C18H20N4O8 (space group P-1) was studied in r2SCAN+rVV10, where its elastic stiffness C24 equals -0.8 GPa, its elastic stiffness C25 equals -0.3 GPa, its elastic stiffness C26 equals 0.0 GPa, its elastic stiffness C34 equals 4.5 GPa, its elastic stiffness C35 equals -0.1 GPa and its elastic stiffness C36 equals -2.7 GPa.
NbRhZn (space group P-62m) was studied in r²SCAN, where its L* equals 81, its redness (a*) equals -1, its yellowness (b*) equals 4 and its metric chroma C*_ab equals 4.
Within r2SCAN+rVV10, CoSc6Te5 (space group C2/m) is found to have a net magnetic moment μ of 0.00 μ_B/atom.
Cs2TlAl3F12 (space group R-3m) was studied in r²SCAN, where its hole effective mass in the ab plane equals 10 m₀ and its m*_h,∥c equals 25 m₀.
Sn3As2Te2S4 (space group R-3m) was studied in r2SCAN+rVV10, where its occupation n_5s per Te atom equals 1.9, its occupied Te 5s band center relative to the valence band maximum equals -11.72 eV, its occupation n_5p per Te atom equals 4.0, its occupied Te 5p band center relative to the valence band maximum equals -3.41 eV, its occupation n_3p per S atom equals 4.6 and its occupied S 3p band center relative to the valence band maximum equals -3.78 eV.
Within r²SCAN, Mn3P4 (space group C2/m) is found to have an average Bader charge of Mn of 0.76 e and an average Bader charge of P of -0.57 e.
Within r²SCAN, Ac2AsH2I (space group P-3m1) is found to have an electric field gradient V_zz at H of -0.28 ×10²¹ V/m², an asymmetry parameter of the electric field gradient at H of 0.00, a magnitude of e²qQ/h at the H site of 0.019 MHz, a highest NQR transition frequency for H of 0.014 MHz, an electric field gradient V_zz at I of 12.5 ×10²¹ V/m² and an asymmetry parameter of the electric field gradient at I of 0.00.
C6H6CdN10O2S (space group P-1) was studied in r2SCAN+rVV10, where its elastic stiffness C44 equals 6.4 GPa, its elastic stiffness C55 equals 5.9 GPa, its elastic stiffness C66 equals 9.4 GPa, its elastic stiffness C14 equals 2.5 GPa, its elastic stiffness C15 equals -1.5 GPa and its elastic stiffness C16 equals -4.1 GPa.